Within HSE06 (partly with r2SCAN force constants) + T-matrix and Boltzmann transport, a sodium-for-carbon substitution (Na_C) in 4H-CSi (4H phase, 1×10²⁰ cm⁻³ of off-center Na_C(h) in the +3 charge state, akin to a vacancy-interstitial complex, without electron-phonon scattering, orientationally averaged) (remark: the same calculation in r2SCAN missed its lab check on dopants that give free carriers; the defect's scattering is probably a little low; from a small supercell, whose images affect the defect strongly) is found to have a κ_ph at T = 200 K of 189 W/m·K, a κ_ph at T = 400 K of 106 W/m·K and a κ_ph at T = 600 K of 79.5 W/m·K.

C2H5 adsorbed on α-cristobalite SiO2(101) with 4.9 single silanols per nm² (coverage 0.61 per nm², intact) was studied in r2SCAN+rVV10, where its Q_Bader(adsorbate), net equals 0.04 e, its vacuum-level change caused by the adsorbate equals -0.17 eV and its adsorbate magnetic moment, Hirshfeld spin analysis, magnitude equals 0.90 μB.

Ru(10-10) with one Ru atom 3.0 Å below the surface replaced by Ni was studied in BEEF-vdW on rescaled rev-vdW-DF2 geometries (remark: the same calculation in rev-vdW-DF2 missed its lab check on pure metals), where its substitutional defect formation energy E_f (μ_Ni from ferromagnetic bulk Ni, μ_Ru from bulk Ru) equals 0.43 eV and its impurity segregation energy, E(this site) − E(same site type 4.6 Å deep) equals 0.12 eV.

Within r²SCAN, a (100)-oriented Al2MgO4 surface [Fd-3m] (spinel structure, 16.2 Å slab, relaxed in the 1×1 cell, a corrugated cut whose sides interlock by 0.22 Å, with O outermost on both sides, for the Mg atom 1.23 Å below the outermost atom) (remark: the slab may have begun to change phase, so it may depend on the thickness) is found to have an out-of-plane displacement Δz from the bulk site (positive outward) of -0.14 Å, a magnitude of the lateral shift from the unrelaxed bulk position of 0.97 Å, a Bader charge of 1.70 e and a closest Mg-O contact of 2.004 Å.

An F atom (in C4F5; bonded to C, and to Hf of the surface) of reacted hexafluorobutadiene (split into C4F5 (on Hf and O) and F (on Hf)) on clean monoclinic HfO2(-111) surface (adsorbed at an areal density of 0.76/nm²) was studied in PBEsol ΔSCF on r2SCAN+rVV10 geometries (remark: not checked against measurements; other products may be lower), where its F 1s XPS peak shift on the binding-energy scale (zero at F bonded to C in gas-phase C4F6, with its heavy neighbor 1.35 Å away) equals -0.80 eV.

An O atom (neighbours Zn at 2.02 Å (which has 3 O), Zn at 2.08 Å (3 O), In at 2.16 Å (5 O), In at 2.16 Å (5 O); 2.65 Å from the defect) at an O vacancy holding two H (charge +1; as two H on metals; the missing O was bonded to 1 In and 3 Zn; nearest metals Zn at 1.8 Å, In at 2.0 Å, Zn at 2.1 Å, Zn at 3.0 Å and Zn at 3.1 Å) in low-density amorphous InGaZnO4 (4.75 g/cm³) was studied in r²SCAN (remark: a learned potential made the glass; the structure isn't a minimum in HSE06; this form is never the stable one in HSE06), where its N_s↑ − N_s↓ in the atom's PAW sphere equals 0.001 electrons and its p-electron spin moment of the atom within its PAW sphere equals 0.029 electrons.

Within r2SCAN+rVV10, GeH4 adsorbed on bare TiN(111), ending in Ti (coverage 1.08 per nm², reacted: split into GeH (on Ti) and 3 × H (on Ti), 3 Ge-H bonds opened) (remark: may include a change of the slab's magnetic state; the slab's magnetism is unchecked; the slab's magnetism is probably much exaggerated) is found to have a minimum Ge-Ti distance between adsorbate Ge and surface Ti of 2.58 Å and a minimum H-Ti distance between adsorbate H and surface Ti of 1.97 Å.

A Mo atom (in ClMoO2; bonded to 2 O and Cl, and to P of the surface) of the adsorbed product of the step MoO2Cl2 → MoO2Cl* + Cl* on clean (110) surface of InP (adsorbed at an areal density of 0.68/nm²) was studied in HSE06 ΔSCF on r2SCAN+rVV10 geometries (remark: its lab check passed, but had no case like this; its calibration, in a metal, may not carry over; the product may have lower forms; less sure, as electrons probably drifted into a level that the hole pulls down; functionals disagree widely; less sure for a transition metal in a compound), where its BE(Mo 3d5/2) relative to E_vac of the surface prior to adsorption (single-line experimental calibration) equals 236.67 eV.

The reaction Ru(CO)3(tmm·H)* + H2 → RuH(CO)3(tmm·H)* + H* (with that H on an atom that held the fragment, and then RuC7H8O3 leaves to the gas) on amorphous Ta2O5 with 4.7 OH per nm², carrying the product of O-H* + Ru(tmm)(CO)3 → O-Ru(CO)3(tmm·H)* (1.27 nm² cell) was studied in r2SCAN+rVV10 (remark: one patch of a glass that a learned potential made; the slab has a lower form), where its net Bader charge of the reacting O atom at the TS equals -1.23 e and its net Bader charge of the reacting Ru atom at the TS equals 0.98 e.

One N2 molecule in amorphous SiO2 with one OH group to six Si (modelled as Si36O75H6) (at one cell's bottleneck, in a ring of 7 Si and 7 O atoms, centred 2.01 Å from the nearest atom of the undisturbed glass, closest contact N to O 2.50 Å) was studied in r2SCAN+rVV10 (remark: not checked against measurements; the glass is a bond-switching model), where its permeation activation energy E_P (maximum along the most favorable pathway through the glass, measured from the free gas) equals 1.11 eV, its energy barrier for diffusion along the easiest path through the glass (highest point minus lowest-energy site) equals 1.37 eV and its zero-point vibrational energy correction to the permeation barrier height equals 0.06 eV.

Within DD-PBE0 on HSE06 geometries, a silicon–vacancy defect pair (Si_N–Vac_N) in beta-N4Si3 (charge +1, spin 1/2, on the N site with 3 Si at a mean 1.73 Å and the N site with 3 Si at a mean 1.74 Å, about C1 symmetry, nucleus: Si with 2 N at 1.79 to 1.82 Å and 1 Si at 2.22 Å, 2.62 Å from the atom with the most spin) (remark: the isotropic part lacks core polarization) is found to have a Fermi-contact hyperfine coupling a for silicon-29 of 66.4 MHz and a ²⁹Si anisotropic hyperfine parameter b (with A∥ = a + 2b) of -11.6 MHz.

Within HSE06 on r2SCAN+rVV10 geometries, polar orthorhombic (Pca21) Hf0.5Zr0.5O2 with Si on 6.25% of the cation sites ((001) film at -3% biaxial strain, one quasi-random Hf15Zr15Si2O64 cell, uniform polarization reversal with oxygen crossing the cation planes, through Pbcm) (remark: not checked against measurements) is found to have a ferroelectric switching energy barrier of 159.9 meV per formula unit.